HSE06 predicts that an O vacancy with added S near the interface of amorphous HfO2 on amorphous In2O3 (2.4 Å into the amorphous In2O3 from interface 1) (remark: one site in one model; one charge is only metastable; includes a wider rearrangement of the stack; this method missed its lab check) has an E(+4/+3) − EV, with EV of amorphous In2O3 of 3.30 eV.